Calculated properties

- B2 RuGa [Pm-3m], (211) surface: r²SCAN+rVV10 WF 4.68 eV
- Ni3Pd4 [C2/m], (112) surface: r2SCAN WF 4.79 eV
- monoclinic IrTaTi4 (010) surface [C2/m, No. 12]: r2SCAN WF 4.39 eV
- orthorhombic Ta2ScC3 (010) surface [Immm, No. 71]: r2SCAN WF 3.51 eV
- tetragonal Ti4O5 (001) surface [I4/m, No. 87]: PBEsol WF 2.26 eV
- orthorhombic CuIrHf (011) surface [Cmcm, No. 63]: r2SCAN WF 3.70 eV
- tetragonal RhCoTi2 (102) surface [P4/mmm, No. 123]: r2SCAN WF 4.20 eV
- monoclinic AlZn2Ba3 (130) surface [C2/c, No. 15]: r2SCAN WF 2.01 eV